Relaxed structures from a DFT study of interstitial H near the interface of Al2O3 on In-terminated InP(001)

They can include metastable forms and reference structures, such as a clean host or a free molecule. Learned potentials proposed many of the starting structures, and made any amorphous part.

A periodic cell (Al58H3In56O98P48, net moment 1 μB), relaxed in r2SCAN:
263
Lattice="11.8136 0 0 0 11.8136 0 0.3338 0.4991 31.6408" pbc="T T T"
In 0.503 0.129 0.055
In 9.007 3.055 0.125
O 7.892 10.843 0.108
In 2.771 3.293 0.221
In 11.508 6.297 0.159
In 6.063 0.039 0.419
In 8.933 9.23 0.911
In 2.946 9.068 0.991
P 4.535 4.797 1.499
P 7.451 1.762 1.677
P 10.294 4.648 1.692
P 1.506 1.706 1.794
P 1.36 7.399 1.844
P 7.327 7.485 1.762
P 10.661 10.772 1.858
P 4.565 10.621 2.038
In 6.016 3.366 3.047
In 8.987 0.296 3.207
In 11.825 3.207 3.195
In 3.072 6.061 3.22
In 2.912 0.256 3.328
In 8.87 6.108 3.251
In 0.05 9.1 3.317
In 5.997 8.978 3.375
H 3.381 2.958 3.638
P 4.248 2.107 4.446
P 1.506 4.669 4.711
P 10.35 7.605 4.726
P 7.51 10.573 4.678
P 10.37 1.783 4.755
P 7.411 4.662 4.752
P 4.421 7.586 4.784
P 1.546 10.542 4.818
In 5.959 0.256 6.128
In 11.84 0.26 6.2
In 5.945 6.136 6.232
In 11.857 6.157 6.184
In 8.918 9.108 6.214
In 8.888 3.203 6.251
In 2.929 3.272 6.317
In 3.015 9.093 6.3
P 1.514 1.699 7.718
P 7.423 1.702 7.702
P 4.484 4.683 7.742
P 10.392 4.684 7.693
P 1.507 7.609 7.715
P 7.428 7.636 7.688
P 4.515 10.593 7.703
P 10.387 10.584 7.693
In 3.017 0.229 9.182
In 8.914 0.24 9.177
In 5.968 3.185 9.188
In 11.849 3.194 9.183
In 2.997 6.156 9.197
In 8.918 6.167 9.162
In 5.959 9.102 9.186
In 11.85 9.104 9.175
P 7.446 4.691 10.641
P 1.505 10.586 10.649
P 4.476 1.725 10.657
P 10.396 1.706 10.666
P 1.504 4.689 10.653
P 4.495 7.604 10.665
P 10.393 7.62 10.664
P 7.444 10.571 10.656
In 5.988 0.268 12.115
In 2.986 3.214 12.105
In 8.933 3.224 12.106
In 2.964 9.067 12.078
In 8.909 9.085 12.131
In 11.857 0.23 12.172
In 5.987 6.147 12.158
In 11.857 6.146 12.168
P 4.467 10.546 13.48
P 1.5 1.785 13.601
P 7.463 1.773 13.578
P 10.398 4.649 13.649
P 4.481 4.656 13.595
P 1.515 7.642 13.638
P 10.348 10.555 13.632
P 7.497 7.588 13.654
In 3.034 0.249 14.91
In 5.99 9.173 14.972
In 8.915 0.304 15.078
In 5.941 3.177 15.082
In 3.001 6.12 15.057
In 11.764 9.03 15.133
In 11.839 3.192 15.19
In 8.95 6.078 15.186
P 4.611 7.587 16.443
P 1.414 10.741 16.37
P 4.635 1.469 16.453
P 7.28 10.768 16.472
P 7.426 4.572 16.648
P 1.563 4.701 16.599
P 10.404 1.647 16.673
P 10.49 7.448 16.752
In 2.972 9.12 17.449
In 8.816 9.121 17.548
In 3.036 2.928 17.655
In 6.318 6.431 17.966
In 0.326 0.414 18.189
In 8.835 2.987 18.182
O 1.485 7.95 18.354
In 6.032 0.343 18.46
In 0.472 6.16 18.468
O 7.289 8.109 18.603
O 1.495 2.02 18.781
O 7.763 1.396 19.146
O 4.424 3.304 19.153
H 9.595 4.067 19.299
O 2.649 10.15 19.305
O 8.595 10.243 19.363
O 3.336 5.972 19.663
Al 1.287 8.996 19.739
O 4.291 0.67 19.753
O 5.604 10.237 19.806
O 0.668 4.583 19.911
Al 7.113 9.293 19.922
Al 4.564 4.81 19.994
O 6.039 5.815 19.966
O 11.387 9.331 19.979
O 11.519 11.775 20.113
Al 1.085 2.904 20.237
Al 10.072 10.654 20.327
Al 3.948 10.834 20.321
O 11.697 6.933 20.623
Al 4.343 2.217 20.741
Al 7.924 1.406 20.957
O 11.369 2.458 20.999
O 6.212 2.163 21.123
Al 3.04 6.789 21.139
O 2.23 8.314 21.089
O 2.559 2.915 21.224
O 9.49 0.443 21.336
Al 0.398 5.481 21.397
O 7.118 8.227 21.384
Al 6.157 6.706 21.537
Al 10.928 8.327 21.491
O 4.712 4.003 21.583
O 9.534 9.539 21.607
O 8.489 3.05 21.697
Al 11.334 0.793 21.806
O 3.15 10.628 21.985
Al 10.215 3.246 22.13
Al 6.65 3.663 22.122
O 2.065 5.631 22.133
O 4.493 6.89 22.134
O 7.258 11.937 22.134
O 4.231 1.155 22.34
O 10.875 4.875 22.399
O 1.204 0.888 22.546
Al 3.022 4.056 22.587
O 6.871 5.428 22.551
O 9.822 7.375 22.625
Al 2.123 9.237 22.618
Al 8.431 8.56 22.677
O 0.303 9.048 22.668
Al 5.906 1.054 22.808
Al 8.905 11.508 23.011
Al 2.815 12.109 22.997
O 10.801 11.457 23.217
O 10.928 2.28 23.439
O 6.44 2.665 23.571
Al 10.191 6.01 23.646
O 1.564 3.706 23.76
O 2.842 8.085 23.783
O 4.102 4.723 23.872
O 8.499 9.973 23.859
Al 0.992 2.02 23.955
Al 3.773 6.541 23.974
O 7.569 7.694 24.019
Al 11.731 10.21 23.974
O 8.759 1.108 24.153
Al 7.161 6.01 24.249
O 1.748 10.321 24.23
O 8.873 5.183 24.443
O 2.744 1.207 24.543
O 6.087 0.421 24.58
O 11.67 6.344 24.589
Al 7.257 1.731 24.803
O 5.277 6.836 24.846
Al 1.132 5.085 24.866
Al 10.232 1.625 25.093
Al 2.361 8.961 25.248
Al 8.133 8.944 25.288
O 12.019 1.409 25.409
Al 4.99 4.51 25.38
O 6.725 4.746 25.417
O 2.566 5.939 25.383
O 10.955 9.55 25.407
O 6.324 9.558 25.571
O 9.407 7.578 25.752
Al 8.458 4.121 25.894
Al 11.325 7.751 25.869
O 10.156 3.308 25.972
Al 5.374 8.156 26.039
Al 6.043 11.229 26.049
Al 3.654 1.365 26.057
O 4.577 2.928 26.127
O 7.765 2.491 26.25
O 1.003 4.26 26.448
O 1.206 8.302 26.38
O 3.695 8.734 26.358
O 9.688 0.455 26.484
O 4.527 11.783 26.74
O 8.552 9.715 26.893
Al 10.23 10.508 26.878
Al 0.722 0.957 26.991
O 4.47 5.297 26.997
Al 2.589 5.065 27.139
Al 11.373 3.575 27.237
O 11.065 6.517 27.193
Al 9.3 6.633 27.234
O 6.536 7.445 27.228
O 12.035 11.154 27.229
O 2.361 1.419 27.305
O 8.615 5.038 27.434
O 6.901 12.074 27.397
Al 8.387 1.277 27.588
Al 2.568 8.064 27.742
Al 4.791 3.619 27.89
O 11.511 1.978 28.037
O 1.9 6.404 28.105
Al 5.534 6.31 28.247
Al 7.629 8.85 28.248
O 3.051 3.773 28.368
O 10.782 9.414 28.412
O 4.131 7.521 28.531
Al 5.361 12.131 28.526
O 4.867 2.045 28.617
O 6.135 4.611 28.639
Al 12.06 6.118 28.555
O 6.055 9.684 28.601
O 8.819 7.466 28.655
O 8.548 2.667 28.76
O 11.648 4.414 28.818
Al 0.387 10.346 28.762
Al 3.049 1.897 28.933
Al 7.866 4.247 28.903
O 1.978 9.502 28.851
O 9.195 12.113 29.031
O 3.665 11.923 29.333
Al 10.644 1.211 29.41
Al 5.15 8.545 29.549
Al 9.989 8.392 29.673
O 11.451 7.1 29.803
O 8.446 9.532 29.76
O 6.123 7.099 29.895
O 11.778 11.695 29.887
Al 2.999 10.484 29.968
Al 8.031 11.201 29.995
O 6.429 12.01 30.013
O 1.731 2.138 30.136
Al 0.567 3.483 30.168
O 8.127 4.839 30.6
O 10.909 2.472 30.716
O 4.155 9.354 30.704
H 4.297 2.955 30.891
O 1.285 4.731 31.186
O 10.367 8.446 31.424
O 2.103 10.822 31.435
In 6.807 6.236 31.616

A periodic cell (Al58H3In56O98P48, net moment 1 μB), relaxed in r2SCAN:
263
Lattice="11.8136 0 0 0 11.8136 0 0.3338 0.4991 31.6408" pbc="T T T"
O 7.936 10.844 0.05
In 0.336 0.043 0.103
In 9.024 3.081 0.234
In 11.445 6.302 0.174
In 6.13 0.021 0.433
In 8.886 9.211 0.946
In 2.934 9.095 1.002
H 3.942 3.954 1.504
P 7.417 1.797 1.747
P 1.504 1.718 1.765
P 10.282 4.693 1.773
P 7.245 7.55 1.843
P 4.794 5.026 1.883
P 1.36 7.404 1.856
P 10.601 10.755 1.926
P 4.558 10.665 2.027
In 0.033 3.244 3.211
In 8.959 0.341 3.266
In 6.051 3.342 3.325
In 8.829 6.187 3.287
In 3.012 0.393 3.352
In 3.014 6.12 3.374
In 0.085 9.117 3.35
In 6.001 9.085 3.445
P 4.55 1.83 4.772
P 10.4 1.81 4.776
P 1.507 4.643 4.787
P 10.375 7.635 4.765
P 1.588 10.623 4.788
P 7.502 10.657 4.783
P 7.492 4.721 4.88
P 4.429 7.665 4.852
In 5.995 0.302 6.245
In 11.871 0.282 6.216
In 11.868 6.174 6.239
In 8.94 9.143 6.249
In 3.02 3.222 6.269
In 8.963 3.238 6.316
In 5.951 6.19 6.284
In 3.015 9.175 6.322
P 1.541 1.736 7.725
P 4.483 4.701 7.745
P 1.523 7.66 7.731
P 7.448 7.679 7.729
P 4.521 10.647 7.748
P 10.413 10.618 7.718
P 7.458 1.758 7.755
P 10.427 4.72 7.771
In 3.015 0.279 9.216
In 8.936 0.264 9.205
In 5.973 3.237 9.213
In 11.895 3.215 9.214
In 3.007 6.183 9.196
In 8.925 6.202 9.202
In 5.975 9.144 9.211
In 11.861 9.133 9.202
P 10.417 1.733 10.684
P 4.491 1.762 10.681
P 1.531 4.723 10.68
P 7.455 4.723 10.674
P 4.506 7.632 10.669
P 10.407 7.651 10.694
P 1.516 10.614 10.674
P 7.461 10.602 10.684
In 5.998 0.297 12.133
In 3.003 3.244 12.129
In 8.947 3.245 12.119
In 2.975 9.086 12.088
In 11.864 0.251 12.193
In 5.992 6.182 12.174
In 11.869 6.168 12.185
In 8.918 9.111 12.156
P 4.478 10.565 13.488
P 1.51 1.807 13.613
P 7.477 1.795 13.591
P 4.495 4.687 13.613
P 10.408 4.668 13.661
P 7.505 7.612 13.674
P 1.526 7.666 13.651
P 10.356 10.579 13.655
In 3.039 0.263 14.914
In 5.992 9.192 14.986
In 8.921 0.326 15.095
In 5.952 3.199 15.087
In 3.006 6.141 15.068
In 11.772 9.046 15.144
In 11.844 3.206 15.199
In 8.956 6.092 15.194
P 4.646 1.483 16.447
P 1.422 10.754 16.379
P 4.613 7.604 16.454
P 7.288 10.781 16.483
P 1.568 4.715 16.601
P 10.413 1.663 16.687
P 7.436 4.583 16.656
P 10.496 7.46 16.759
In 2.969 9.128 17.461
In 3.036 2.934 17.64
In 8.82 9.128 17.554
In 6.319 6.438 17.964
In 0.326 0.414 18.199
In 8.842 2.999 18.191
O 1.482 7.954 18.36
In 6.033 0.349 18.451
In 0.468 6.165 18.465
O 7.292 8.112 18.602
O 1.501 2.021 18.768
O 7.773 1.394 19.137
O 4.421 3.303 19.144
H 9.589 4.089 19.309
O 2.635 10.15 19.318
O 8.594 10.24 19.375
O 4.285 0.662 19.736
O 3.336 5.973 19.666
Al 1.279 8.992 19.751
O 5.595 10.227 19.806
O 0.676 4.587 19.904
Al 7.107 9.293 19.921
Al 4.562 4.808 19.987
O 6.034 5.815 19.961
O 11.376 9.323 19.986
O 11.519 11.768 20.122
Al 1.084 2.905 20.221
Al 10.072 10.652 20.333
Al 3.946 10.829 20.319
O 11.699 6.934 20.631
Al 4.337 2.211 20.721
Al 7.924 1.391 20.946
O 11.362 2.454 20.962
O 6.208 2.145 21.104
Al 3.042 6.787 21.143
O 2.225 8.307 21.099
O 2.555 2.907 21.214
O 9.489 0.435 21.34
Al 0.405 5.478 21.393
O 7.116 8.221 21.379
Al 6.156 6.7 21.532
Al 10.922 8.325 21.497
O 4.711 3.991 21.572
O 9.53 9.553 21.631
O 8.482 3.039 21.681
Al 11.32 0.803 21.819
O 3.153 10.611 21.99
Al 10.211 3.241 22.095
Al 6.64 3.645 22.105
O 2.07 5.624 22.136
O 4.494 6.884 22.141
O 7.247 11.906 22.103
O 4.225 1.143 22.31
O 10.879 4.862 22.386
O 1.201 0.868 22.529
O 6.864 5.409 22.533
Al 3.021 4.042 22.578
O 9.811 7.367 22.616
Al 2.117 9.226 22.631
Al 8.418 8.548 22.677
O 0.295 9.044 22.675
Al 5.899 1.03 22.773
Al 8.89 11.47 22.994
Al 2.815 12.103 22.969
O 10.783 11.451 23.252
O 10.929 2.231 23.378
O 6.426 2.637 23.549
Al 10.193 5.999 23.628
O 1.556 3.69 23.744
O 2.836 8.066 23.793
Al 1.003 2 23.94
O 4.096 4.702 23.867
O 8.47 9.951 23.868
Al 3.768 6.522 23.969
O 7.543 7.668 24.003
Al 11.721 10.197 23.989
O 8.724 1.089 24.117
Al 7.173 5.977 24.226
O 1.739 10.302 24.244
O 8.875 5.148 24.393
O 2.743 1.207 24.508
O 6.055 0.387 24.552
O 11.672 6.327 24.574
Al 7.224 1.699 24.785
Al 1.131 5.066 24.856
O 5.257 6.787 24.874
Al 10.233 1.552 25.014
Al 2.356 8.944 25.26
Al 8.108 8.907 25.287
O 12.014 1.373 25.379
Al 4.991 4.518 25.38
O 6.735 4.71 25.388
O 2.57 5.905 25.394
O 10.943 9.515 25.412
O 6.292 9.514 25.575
O 9.389 7.533 25.723
Al 8.466 4.064 25.821
O 10.146 3.237 25.875
Al 11.322 7.73 25.857
Al 3.643 1.355 26.022
Al 5.992 11.19 26.018
O 4.59 2.905 26.114
Al 5.35 8.112 26.069
O 7.741 2.446 26.243
O 0.983 4.233 26.427
O 1.201 8.272 26.38
O 3.682 8.716 26.377
O 9.686 12.202 26.41
O 4.491 11.768 26.722
O 8.53 9.658 26.898
Al 10.209 10.457 26.894
Al 0.683 0.929 26.977
O 4.489 5.267 27.022
Al 2.581 5.046 27.135
Al 11.326 3.547 27.164
O 11.065 6.526 27.182
Al 9.301 6.588 27.209
O 6.54 7.399 27.232
O 12.005 11.13 27.237
O 2.331 1.396 27.256
O 8.688 4.954 27.362
O 6.857 12.029 27.362
Al 8.387 1.152 27.49
Al 2.545 8.039 27.76
Al 4.817 3.58 27.872
O 11.513 1.979 28.034
O 1.876 6.366 28.119
Al 7.601 8.774 28.245
O 3.055 3.732 28.319
Al 5.569 6.245 28.266
O 10.751 9.401 28.438
O 4.12 7.479 28.527
Al 5.331 12.098 28.524
O 6.243 4.506 28.566
Al 12.025 6.099 28.56
O 8.81 7.401 28.639
O 6.037 9.627 28.622
O 4.845 2.022 28.652
O 8.8 2.517 28.658
O 11.533 4.405 28.736
Al 7.999 4.093 28.802
Al 0.333 10.367 28.798
Al 3.016 1.869 28.856
O 1.925 9.489 28.864
O 9.146 11.949 28.921
Al 10.434 1.283 29.335
O 3.613 11.904 29.306
Al 5.127 8.484 29.575
Al 9.958 8.352 29.677
O 11.415 7.087 29.807
O 8.391 9.434 29.78
O 6.095 7.016 29.902
O 11.69 11.762 29.869
Al 2.959 10.464 29.968
Al 7.988 11.113 29.956
O 6.41 11.978 30.007
O 1.769 2.243 30.132
Al 0.393 3.438 30.063
O 8.348 4.683 30.432
O 10.834 2.434 30.719
O 4.118 9.335 30.702
H 4.341 3.899 30.873
O 1.042 4.729 31.087
O 10.329 8.438 31.438
O 2.056 10.829 31.429
In 7.077 6.155 31.523
In 2.791 3.669 31.555

A periodic cell (Al58H3In56O98P48, charge +1), relaxed in r2SCAN:
263
Lattice="11.8136 0 0 0 11.8136 0 0.3338 0.4991 31.6408" pbc="T T T"
In 0.477 0.146 0.052
In 8.995 3.03 0.124
In 2.72 3.242 0.139
In 11.531 6.248 0.128
O 7.876 10.847 0.089
In 6.059 0.056 0.396
In 8.918 9.219 0.844
In 2.918 9.144 0.981
P 4.603 4.674 1.42
P 7.424 1.766 1.692
P 10.273 4.651 1.68
P 1.533 1.716 1.815
P 1.383 7.387 1.844
P 7.312 7.494 1.755
P 10.644 10.75 1.837
P 4.554 10.665 2.036
In 3.497 6.392 2.833
In 11.738 3.139 3.139
In 5.938 3.272 3.148
In 8.967 0.28 3.184
In 8.849 6.109 3.242
In 0.053 9.113 3.325
In 2.972 0.348 3.387
In 6.014 9.042 3.365
H 2.118 5.33 4.143
P 4.538 1.802 4.737
P 7.398 4.648 4.734
P 10.353 7.593 4.714
P 7.509 10.593 4.703
P 10.338 1.747 4.756
P 4.464 7.615 4.802
P 1.546 10.576 4.786
P 1.301 4.447 4.905
In 5.983 0.236 6.186
In 11.83 0.245 6.211
In 8.866 3.19 6.243
In 5.971 6.109 6.246
In 8.92 9.095 6.219
In 3.037 3.14 6.302
In 11.772 6.166 6.283
In 2.968 9.111 6.278
P 1.51 1.684 7.715
P 7.418 1.697 7.713
P 4.471 4.675 7.721
P 10.335 4.654 7.733
P 1.503 7.608 7.712
P 7.424 7.632 7.689
P 4.497 10.582 7.683
P 10.38 10.57 7.695
In 3 0.216 9.191
In 8.909 0.225 9.189
In 5.949 3.185 9.195
In 11.85 3.18 9.193
In 2.988 6.141 9.196
In 8.886 6.161 9.199
In 5.95 9.101 9.185
In 11.841 9.098 9.191
P 4.486 7.6 10.65
P 4.464 1.715 10.651
P 10.388 1.695 10.663
P 1.496 4.684 10.651
P 7.421 4.678 10.656
P 10.384 7.611 10.668
P 1.498 10.573 10.654
P 7.433 10.563 10.655
In 5.98 0.264 12.121
In 2.978 3.207 12.109
In 8.926 3.214 12.114
In 2.96 9.056 12.086
In 8.899 9.08 12.14
In 11.848 0.222 12.181
In 5.97 6.148 12.169
In 11.85 6.139 12.178
P 4.461 10.541 13.478
P 1.491 1.779 13.597
P 7.455 1.766 13.578
P 10.39 4.641 13.648
P 4.468 4.653 13.594
P 1.508 7.636 13.638
P 10.339 10.55 13.633
P 7.487 7.584 13.654
In 3.028 0.247 14.912
In 5.985 9.173 14.979
In 8.91 0.301 15.085
In 5.935 3.178 15.084
In 2.993 6.118 15.065
In 11.76 9.028 15.137
In 11.834 3.188 15.195
In 8.944 6.074 15.188
P 4.631 1.466 16.449
P 4.606 7.585 16.442
P 1.41 10.739 16.369
P 7.277 10.767 16.474
P 7.42 4.571 16.646
P 1.557 4.698 16.6
P 10.401 1.643 16.674
P 10.485 7.447 16.749
In 2.969 9.119 17.453
In 8.816 9.122 17.554
In 3.035 2.928 17.654
In 6.316 6.435 17.966
In 0.329 0.412 18.193
In 8.835 2.987 18.182
O 1.477 7.954 18.352
In 6.03 0.344 18.464
In 0.468 6.163 18.468
O 7.283 8.114 18.603
O 1.492 2.023 18.777
O 7.763 1.397 19.144
O 4.424 3.308 19.147
H 9.598 4.076 19.288
O 2.641 10.155 19.303
O 8.592 10.246 19.366
O 4.286 0.675 19.749
O 3.341 5.981 19.659
Al 1.279 8.998 19.74
O 5.599 10.243 19.803
O 0.672 4.59 19.908
Al 7.108 9.299 19.922
Al 4.564 4.815 19.989
O 6.041 5.818 19.964
O 11.379 9.334 19.977
O 11.519 11.778 20.116
Al 1.085 2.91 20.233
Al 10.069 10.66 20.329
Al 3.942 10.839 20.318
O 11.698 6.942 20.625
Al 4.341 2.222 20.737
Al 7.925 1.41 20.955
O 11.368 2.463 20.992
O 6.211 2.164 21.119
Al 3.044 6.797 21.134
O 2.23 8.32 21.088
O 2.559 2.922 21.22
O 9.491 0.449 21.338
Al 0.404 5.489 21.395
O 7.118 8.234 21.386
Al 6.16 6.712 21.533
Al 10.925 8.335 21.493
O 4.715 4.008 21.578
O 9.533 9.554 21.618
O 8.488 3.056 21.69
Al 11.332 0.801 21.807
O 3.148 10.634 21.983
Al 10.215 3.253 22.12
Al 6.649 3.669 22.114
O 2.071 5.639 22.131
O 4.496 6.9 22.133
O 7.258 11.94 22.134
O 4.229 1.163 22.336
O 10.879 4.88 22.394
O 1.203 0.894 22.544
O 6.874 5.434 22.546
Al 3.025 4.062 22.582
O 9.818 7.383 22.626
Al 2.123 9.243 22.617
Al 8.427 8.569 22.681
O 0.302 9.057 22.668
Al 5.905 1.062 22.799
Al 8.903 11.511 23.009
Al 2.815 12.117 22.992
O 10.798 11.47 23.229
O 10.929 2.285 23.43
O 6.44 2.673 23.566
Al 10.198 6.015 23.637
O 1.566 3.714 23.757
O 2.843 8.091 23.783
Al 0.993 2.029 23.949
O 4.104 4.732 23.864
O 8.495 9.98 23.868
Al 3.776 6.549 23.96
O 7.562 7.701 24.024
Al 11.732 10.219 23.974
O 8.753 1.114 24.152
Al 7.178 6.01 24.239
O 1.75 10.328 24.232
O 8.882 5.187 24.437
O 2.744 1.217 24.538
O 6.079 0.432 24.577
O 11.675 6.353 24.583
Al 7.252 1.74 24.799
Al 1.136 5.093 24.861
O 5.27 6.826 24.857
Al 10.235 1.622 25.076
Al 2.366 8.969 25.247
Al 8.133 8.95 25.293
O 12.021 1.426 25.408
Al 4.992 4.545 25.375
O 6.733 4.754 25.414
O 2.574 5.938 25.386
O 10.958 9.557 25.408
O 6.323 9.563 25.586
O 9.406 7.586 25.75
Al 8.46 4.121 25.881
Al 11.329 7.759 25.859
Al 3.655 1.386 26.047
O 10.151 3.303 25.96
Al 5.377 8.155 26.04
Al 6.035 11.238 26.04
O 4.571 2.955 26.125
O 7.756 2.495 26.255
O 1.001 4.271 26.448
O 1.211 8.307 26.38
O 3.7 8.74 26.361
O 9.694 0.458 26.478
O 4.526 11.803 26.742
O 8.557 9.713 26.906
Al 10.233 10.512 26.876
Al 0.722 0.967 26.986
O 4.478 5.314 27.01
Al 2.595 5.075 27.13
Al 11.366 3.579 27.219
O 11.068 6.526 27.18
Al 9.305 6.633 27.225
O 6.54 7.454 27.242
O 12.034 11.166 27.23
O 2.361 1.436 27.301
O 8.629 5.034 27.424
O 6.898 12.075 27.393
Al 8.389 1.271 27.571
Al 2.575 8.073 27.74
Al 4.798 3.636 27.882
O 11.521 1.992 28.047
O 1.913 6.409 28.103
Al 5.537 6.317 28.256
Al 7.647 8.837 28.259
O 3.054 3.786 28.374
O 10.792 9.416 28.418
Al 12.069 6.122 28.529
O 4.138 7.54 28.543
Al 5.358 12.159 28.512
O 4.871 2.067 28.618
O 6.154 4.613 28.639
O 8.832 7.453 28.66
O 6.098 9.685 28.656
O 8.593 2.657 28.759
O 11.628 4.426 28.804
O 1.979 9.517 28.846
Al 0.388 10.361 28.761
Al 3.051 1.914 28.919
Al 7.887 4.235 28.881
O 9.181 12.091 29.013
O 3.663 11.946 29.329
Al 10.612 1.218 29.391
Al 5.157 8.552 29.57
Al 10.014 8.376 29.67
O 11.484 7.107 29.786
O 8.475 9.514 29.791
O 6.113 7.09 29.919
Al 3.001 10.5 29.949
O 11.769 11.716 29.882
Al 8.008 11.183 29.97
O 6.423 12.031 30
Al 0.538 3.484 30.135
O 1.751 2.174 30.159
O 8.161 4.828 30.581
O 10.907 2.462 30.721
O 4.148 9.376 30.711
H 4.34 2.937 30.907
O 1.255 4.734 31.167
O 10.377 8.393 31.435
O 2.085 10.848 31.41
In 6.877 6.224 31.592
